Computed values

With PET-OMat-S (machine-learned potential), we obtain for Cs₄Au₂BiP (space group Amm2, no. 38) a lowest Γ-point phonon frequency excluding acoustic modes (imaginary reported as negative) of 20.85 cm⁻¹.
With SevenNet-l3i5 (machine-learned potential), we obtain for Nb₅Mo₄Co (space group P4/mmm, no. 123) a lowest Γ-point phonon frequency excluding acoustic modes (imaginary reported as negative) of 40.70 cm⁻¹.
Calculations on Hf₂Se₃ (space group C2/m, no. 12) with PBEsol yield a lowest Γ-point phonon frequency excluding acoustic modes (imaginary reported as negative) of 49.72 cm⁻¹.
With PET-MAD-S 1.6+D3(BJ) (machine-learned potential), we obtain for C₂₈H₁₄I₂N₄ (space group P1̄, no. 2) (remark: doubtful: it relaxed to a cell whose proportions differ from the given one's by over 8%) a lowest Γ-point phonon frequency excluding acoustic modes (imaginary reported as negative) of 36.01 cm⁻¹.
Calculations on C₂H₃P (space group Cmc2₁, no. 36) with PBEsol+D3(BJ) yield a lowest Γ-point phonon frequency excluding acoustic modes (imaginary reported as negative) of 80.91 cm⁻¹.
With PBEsol, we obtain for SrSbO3 (space group C2/m) a lowest Γ-point phonon frequency excluding acoustic modes (imaginary reported as negative) of 67.43 cm⁻¹, an absorption edge at α = 10 μm⁻¹ of 1.764 eV, a R(589 nm) of 38.88 %, a n at 589 nm of 2.533, an extinction coefficient κ (λ = 589 nm) of 2.024 and a n at 193 nm of 2.244.
Calculations on a 2D form of Sn₂HfS₆ with r²SCAN yield a lowest Γ-point phonon frequency excluding acoustic modes (imaginary reported as negative) of 35.13 cm⁻¹.
With BEEF-vdW, we obtain for Ta2CSeTe (space group P3m1) a lowest Γ-point phonon frequency excluding acoustic modes (imaginary reported as negative) of 84.67 cm⁻¹.
With SevenNet-l3i5 (machine-learned potential), we obtain for NaBaVF₆ (space group P312, no. 149) a lowest Γ-point phonon frequency excluding acoustic modes (imaginary reported as negative) of 46.67 cm⁻¹.
With MACE-MPA-0 (machine-learned potential), we obtain for Mg₂PbS₃ (space group P3̄m1, no. 164) a lowest Γ-point phonon frequency excluding acoustic modes (imaginary reported as negative) of 61.45 cm⁻¹.
Calculations on Cu₃In₂ (space group P3̄m1, no. 164) with MACE-MPA-0 (machine-learned potential) yield a lowest Γ-point phonon frequency excluding acoustic modes (imaginary reported as negative) of 74.47 cm⁻¹.
With PBEsol, we obtain for UFe₄Al (space group F4̄3m, no. 216) (remark: doubtful) a lowest Γ-point phonon frequency excluding acoustic modes (imaginary reported as negative) of -59.32 cm⁻¹.
With PET-OMat-S (machine-learned potential), we obtain for FePd₂PtNi₄ (space group Pmmm, no. 47) a lowest Γ-point phonon frequency excluding acoustic modes (imaginary reported as negative) of 95.37 cm⁻¹.
Calculations on VNi (space group P4/mmm, no. 123) with MEAM (force field) yield a lowest Γ-point phonon frequency excluding acoustic modes (imaginary reported as negative) of 205.0 cm⁻¹.
Calculations on Ni₉AuSn₂ (space group P4/mmm, no. 123) with PBEsol yield a lowest Γ-point phonon frequency excluding acoustic modes (imaginary reported as negative) of 80.82 cm⁻¹.
With LDA, we obtain for Ca₂GeS₃ (space group C2/c, no. 15) a lowest Γ-point phonon frequency excluding acoustic modes (imaginary reported as negative) of 16.16 cm⁻¹, a ⟨ε∞⟩ of 8.164 and a polarization-averaged long-wavelength refractive index of 2.857.